According to DFT (PBEsol), Mn2FeNi in Pmm2 has a transverse speed of sound in a polycrystal of 4.073 km/s and an elastic Debye temperature of 624.2 K.